crystal	symmetry	method	remark	formation energy [eV/atom]
Fe₃CoB₄	#6	SevenNet-0 (machine-learned potential)	-	-0.42
Pd₂SiO₄	#227	PBEsol	-	-1.04
Cs₂HgBiCl₆	#123	PBEsol	-	-1.31
NaLiMn₂O₃	#19	PBE+U	-	-1.89
Hg₂PBr	#160	PET-MAD-S 1.6 (machine-learned potential)	doubtful: it includes the strain energy of another functional's geometry	-0.18
Pd₂Ni₂GeSi₃	#6	AM05	-	-0.50
CoAgC₂	#38	PBE	-	0.75
Sr₂TiNbO₆	#123	PBEsol	-	-3.11